Simulation summary

With SevenNet-0 (machine-learned potential), we obtain for Ge4 O16 Si2 Sn1 Zr1 (space group Cm) (uniaxial strain ε = -1.6% along [001]) an E(ε) − E(0) of 2.180 meV/atom and a uniaxial stress (+ tensile, − compressive) of -4.321 GPa.

Calculations on Hf1 O4 V1 (space group Pc) ((010) plane strained biaxially by +0.75%) with DFT-PBEsol yield a net magnetic moment μ of 0.17 Bohr magnetons per atom.

Calculations on delta-LiV₂O₅ with DFT (LDA) yield a N(E) within ~0.4 eV of E_F of 0.253 states/eV per atom.

Calculations on B1 F4 In1 Se1 (space group F4̄3m) with DFT-r2SCAN (remark: doubtful) yield a N(E) within ~0.2 eV of E_F of 0.082 states/eV per atom.

Calculations on Al1 As3 Ga2 (space group Imm2) ((001) plane strained biaxially by +1.5%) with DFT-PBE yield an E(ε) − E(0) of 3.460 meV/atom and an average in-plane normal stress (+ tensile, − compressive) of 1.522 GPa.

With DFT-PBEsol, we obtain for Mg1 O3 Zn2 (space group P3̄m1) a density ρ of 5.845 g/cm^3, an avg. NN distance r_NN of 2.119 Å, an a-axis lattice constant of 3.012 Å, a lattice parameter c of 7.344 Å and a shortest Zn nearest-neighbor distance of 2.134 Å.

Calculations on Ba1 Fe2 S4 (space group P6₃22) (uniaxial strain ε = +2% along [112̄0]) with PBEsol+U yield a largest local spin magnetic moment μ_spin of 3.512 μ_B.

With DFT-PBEsol, we obtain for Heusler Ni₂CuSn a N(E) within ~0.2 eV of E_F of 0.552 states/eV per atom and an average Fermi velocity of 6.091 10⁵ m/s.